Simulation summary

- cubic ZnV₄S₈ (F4̄3m): r2SCAN, averaged at 300 K, over all directions mean hole mass 4.48 mₑ
- Na7SBr2 (P4/mmm), (001) surface: r2SCAN+rVV10 surface energy 0.05 J/m²